DFT results

DFT-r2SCAN predicts that an O atom (bonded to 2 In and 2 Zn; to 2 In and 1 Zn without the defect; 2.37 Å from the defect) at interstitial H (charge -1; as H on metal; nearest metals In at 1.8 Å, In at 1.9 Å, Zn at 2.6 Å, Ga at 2.8 Å and In at 3.4 Å) in reduced-density amorphous InGaZnO4 (ρ = 5.24 g cm⁻³) (remark: not checked against measurements; a learned potential made the glass; usually not the lowest form at this charge; includes a lasting rearrangement of the glass; without the cell's charged background, about 0.2 eV higher per unit of positive charge; with the core hole its sign may differ) has an O 1s binding energy shift in the initial-state approximation, relative to the O mean in the pristine film of -0.20 eV and an initial-state contribution to the O 1s binding energy shift, referenced to the same atom with no defect present of 0.03 eV.